Computed values

Crystal	Space group	Theory	Energy of mixing ΔE$_{mix}$ (reference states: HgS and CdS, both in space group F$\bar{4}$3m) [meV per atom]
ordered Cd$_{0.5}$Hg$_{0.5}$S	P$\bar{4}$m2, no. 115	LAK	2.655